With r2SCAN+rVV10, we obtain for orthorhombic Rb2LiNbS4 (Fddd) a magnetic moment of 0.00 μ_B/atom. Calculations on BaMg2(PO4)2 (R-3) with r2SCAN yield a magnetic moment of 0.00 μ_B/atom. Calculations on Eu2IrGa3 (Cm) with r2SCAN yield a magnetic moment of 2.29 μ_B/atom. Calculations on tetragonal WFe14Al (P4/mmm) with r2SCAN yield a magnetic moment of 2.13 μ_B/atom.